Simulation summary

formula	space group	system	theory	result
tetragonal LaMn2Si2	I4/mmm	-	DFT (r2SCAN)	modulus of rigidity (G) 68 GPa; elastic modulus (E) 161 GPa
rock salt LaBi	-	(1 0 0) slab	r2SCAN+rVV10	vacuum work function 3.8 eV
Pmc21 InGaN2(010) [wurtzite (10-10)] on P63mc ZnO(10-10)	-	-	r2SCAN+rVV10 with HSE06 band edges	VBO (InGaN2 − ZnO) 1.02 eV; CBO (InGaN2 − ZnO) 0.0939 eV
vertical BiOCl/WSeS heterostructure of monolayers	-	-	r2SCAN+rVV10 with HSE06 band edges	CBO (BiOCl − WSeS) -0.670 eV